DFT results

Within DFT (r2SCAN), Hf<sub>2</sub>AuSi<sub>2</sub> (P4/mbm) is found to have a reflectance at a wavelength of 450 nm of 48 %, a reflectance at a wavelength of 550 nm of 48 %, a reflectance at a wavelength of 633 nm of 51 % and a reflectance at a wavelength of 650 nm of 52 %.

Ba<sub>4</sub>CaZr<sub>5</sub>O<sub>15</sub> (P4/m) was studied in DFT (r2SCAN), where its magnitude of the Ca quadrupole coupling constant equals 0.188 MHz and its Ca NQR frequency ν<sub>NQR</sub> (highest line) equals 0.040 MHz.

Within r2SCAN+rVV10, TlCaSeCl (R3m) is found to have a NN Ca–Cl separation of 2.81 angstrom, a NN Ca–Se separation of 2.90 angstrom and a NN Tl–Se separation of 3.06 angstrom.

Within DFT (r2SCAN), Pd<sub>6</sub>Au<sub>3</sub>In (P2<sub>1</sub>/m) is found to have a ρλ figure of merit along the worst transport axis of 15.9 ×10⁻¹⁶ Ω m².

Within r2SCAN+rVV10, Ba4AsPI2 (P2/m) is found to have an electron effective mass along a direction 11° from the reciprocal axis c* of 0.47 mₑ and an electron mass transverse to that direction of 0.46 mₑ.

Sc<sub>5</sub>Pt<sub>4</sub>Si<sub>6</sub> (Immm) was studied in DFT (r2SCAN), where its Sc 3d electron count per atom (filled states) equals 1.9, its occupied Sc 3d band centre relative to E<sub>F</sub> equals -2.35 eV, its Pt 5d electron count per atom (filled states) equals 9.0, its occupied Pt 5d band centre relative to E<sub>F</sub> equals -4.41 eV, its Si 3p electron count per atom (filled states) equals 3.1 and its occupied Si 3p band centre relative to E<sub>F</sub> equals -3.91 eV.

Within DFT (r2SCAN), Ni<sub>12</sub>CuSn<sub>3</sub> (P4/mmm) is found to have an average volume per atom of 12.1 A^3/atom.

Within r2SCAN+U, Mg2V3O8 (P63mc) is found to have a m(V) of 0.81 μB.